Computed values

| formula | space group | case | functional | formation energy [eV per atom] |
|---|---|---|---|---|
| Mg3CdO4 | Pmn21 | - | hybrid DFT (HSE06) | -2.28 |
| orthorhombic Tb<sub>3</sub>OsB<sub>7</sub> | Cmcm, No. 63 | - | DFT (r2SCAN) | -0.69 |
| orthorhombic BaNi<sub>2</sub>Ge | Pmmn, No. 59 | - | DFT (r2SCAN) | -0.39 |
| SrLaGa3 | Cmcm | no spin | r2SCAN+rVV10 | -0.62 |
| Zn2AuF5 | Cmcm | - | r2SCAN0 | -2.10 |
| Pt4Si | P4/nmm | - | r2SCAN+rVV10 | -0.46 |
| orthorhombic KNaPtTe<sub>2</sub> | Cmc2<sub>1</sub>, No. 36 | - | r2SCAN+rVV10 | -0.81 |
| Cd2ZnS3 | Cmc21 | - | DFT (r2SCAN) | -0.87 |
| tetragonal Nd<sub>2</sub>Cu<sub>2</sub>Hg | P4/mbm, No. 127 | - | rev-vdW-DF2 | -0.33 |
| cubic HfRh<sub>3</sub>B | Pm-3m, No. 221 | - | DFT (r2SCAN) | -0.82 |
| tetragonal Ba<sub>4</sub>CaTi<sub>5</sub>O<sub>15</sub> | P4/mmm, No. 123 | - | DFT (r2SCAN) | -3.39 |
| monoclinic Th<sub>3</sub>Cu<sub>2</sub>Ge<sub>4</sub> | C2/m, No. 12 | - | DFT (r2SCAN) | -0.72 |
| Rb2SeS2 | Cmc21 | - | r2SCAN+rVV10 | -0.98 |
| monoclinic Y<sub>3</sub>Zr<sub>2</sub>N<sub>4</sub> | C2/m, No. 12 | - | DFT (r2SCAN) | -1.73 |
| tetragonal In<sub>2</sub>BiAs | P-4m2, No. 115 | - | r2SCAN+rVV10 | -0.15 |
| Al4CON2 | Pmn21 | - | DFT (r2SCAN) | -1.53 |